Calculated properties

We ran PBE0-D3(BJ) on the gas-phase reaction TaF(OH)4 → Ta(OH)4 + F and found that its Ta-F bond distance to the departing ligand in the reactant complex is 1.933 Å, its total WMBO to the leaving ligand is 0.65, its relaxed force constant of the bond that breaks is 314 N/m, its Bader charge of the leaving ligand in the reactant is -0.74 e and its vertical electronic dissociation energy (unrelaxed fragments) is 689 kJ/mol. We ran PBE0-D3(BJ) on the gas-phase reaction Ta(NtBu)F3 → Ta(NtBu)F2 + F and found that its Ta-F bond distance to the departing ligand in the reactant complex is 1.873 Å, its total WMBO to the leaving ligand is 0.78, its relaxed force constant of the bond that breaks is 446 N/m, its Bader charge of the leaving ligand in the reactant is -0.69 e and its vertical electronic dissociation energy (unrelaxed fragments) is 643 kJ/mol.